HSE06 predicts that melt-quenched amorphous Ge<sub>19</sub>Te<sub>81</sub> (remark: a learned potential made the glass) has a calculated gap without tail states of 1.266 eV.

r²SCAN+rVV10 predicts that melt-quenched amorphous 76.7HfO<sub>2</sub>-19.7MgO-3.6Al<sub>2</sub>O<sub>3</sub> (mol%) (remark: a learned potential made the glass) has a density of 8.41 g/cm³.

r²SCAN+rVV10 predicts that melt-quenched amorphous 25.8Ga<sub>2</sub>O<sub>3</sub>-47.8SnO<sub>2</sub>-26.4ZnO (mol%) (remark: a learned potential made the glass; this method failed its lab check; its conductivities tend to be low) has a Allen-Feldman thermal conductivity (600 K) of 0.940 W/(m K).

r²SCAN+rVV10 predicts that amorphous Si40As24Se36 (remark: a learned potential made the glass) has a density of 3.570 g/cm³, a Young's modulus of 33.354 GPa, a mean coordination of 3.033, a mean bond length of 2.356 Å and a formation energy of -0.155 eV/atom.